{"compound": "a single W adatom on two layers of pseudomorphic Cu on Rh(111)", "method": "transition-state theory on r2SCAN+rVV10", "remark": "not checked against measurements; the adatom is metastable, as it's lower once it enters or rearranges the surface; it's partly embedded in the top layer; the program warned about an electronic state; functionals disagree on its spin; the slab's magnetism may be an artefact; the added element's arrangement is assumed; the prefactor is assumed, and may be tenfold off", "rate per path of hopping in the easiest direction (25 °C) [s⁻¹]": 3.4e+09, "rate per path of hopping in the easiest direction (100 °C) [s⁻¹]": 1.9e+10, "rate per path of hopping in the easiest direction (250 °C) [s⁻¹]": 1.5e+11, "rate per path of hopping in the easiest direction (400 °C) [s⁻¹]": 5e+11}
{"compound": "Au/Zn(0001) (single adatom)", "method": "transition-state theory on r2SCAN+rVV10", "remark": "this method missed its lab check on barriers", "rate per path of hopping in the easiest direction (25 °C) [s⁻¹]": 1.2e+10, "rate per path of hopping in the easiest direction (100 °C) [s⁻¹]": 3.1e+10}
{"compound": "Cr/Ni(100) (single adatom)", "method": "transition-state theory on RPBE", "remark": "the same calculation in r2SCAN+rVV10 missed its lab check on barriers", "rate per path of hopping in the easiest direction (25 °C) [s⁻¹]": 210000, "rate per path of hopping in the easiest direction (100 °C) [s⁻¹]": 5.7e+06, "rate per path of hopping in the easiest direction (250 °C) [s⁻¹]": 2.5e+08, "rate per path of hopping in the easiest direction (400 °C) [s⁻¹]": 2e+09}
{"compound": "Sb/Ir(111) (single adatom)", "method": "transition-state theory on RPBE with r2SCAN+rVV10's prefactor", "remark": "the same calculation in r2SCAN+rVV10 missed its lab check on barriers", "rate per path of hopping in the easiest direction (25 °C) [s⁻¹]": 3.2e+07, "rate per path of hopping in the easiest direction (100 °C) [s⁻¹]": 3e+08, "rate per path of hopping in the easiest direction (250 °C) [s⁻¹]": 3.8e+09, "rate per path of hopping in the easiest direction (400 °C) [s⁻¹]": 1.6e+10}